Computed values

crystal	method	max. F-Si bond length (adsorbate) [Å]	Si–I bond length in the adsorbate [Å]
SiF3I on Si-terminated tetragonal MoSi2(112)	rev-vdW-DF2	1.59	2.41